Calculated properties

GFN1-xTB (tight binding) gives Pt (Im-3m) a structural energy difference ΔE relative to the fcc phase of -2.39 meV/atom. rSCAN predicts that orthorhombic Ni (nickel) (Cmcm, no. 63) (remark: doubtful: it includes the strain energy of another functional's geometry) has a structural energy difference ΔE relative to the fcc phase of 226.9 meV/atom. MACE-MPA-0 (machine-learned potential) gives hcp copper a structural energy difference ΔE relative to the fcc phase of 4.61 meV/atom. r2SCAN predicts that 4H-Ag (P63/mmc) (started as P63/mmc) (remark: doubtful: it includes the strain energy of another functional's geometry) has a structural energy difference ΔE relative to the fcc phase of -3.45 meV/atom.